Simulation summary

a T-phase (P42/nmc) Hf0.5Zr0.5O2 (101) film with 5 layers of metal ions and vacuum on both sides (hkl relative to a 3.6 Å × 3.6 Å × 5.2 Å cell, alternating Hf and Zr cation planes, each surface covered with 3 HCl per 45 Å² cell) was studied in one-shot HSE06 on r2SCAN+rVV10 orbitals and geometries (remark: not checked against measurements; it may have no barrier to the lower form; sensitive to the arrangement of H; only metastable; the k-mesh can miss a band edge), where its electron affinity (from the bulk band edge, face with the higher vacuum level) equals 3.59 eV and its electron affinity (from the bulk band edge, face with the lower vacuum level) equals 3.22 eV.